Computed values

1. H grain-boundary diffusion in fcc Ir along the Σ5 (210)[001] symmetric tilt boundary: RPBE (remark: the same calculation in r2SCAN missed its lab check) Q ∥ [001] (incl. any defect formation) 0.45 eV, Q ∥ [1-20] (incl. any defect formation) 0.47 eV, activation energy in the easiest direction minus the bulk value 0.14 eV, activation energy of the triple product sδD_gb minus that of bulk diffusion (easiest direction) -0.68 eV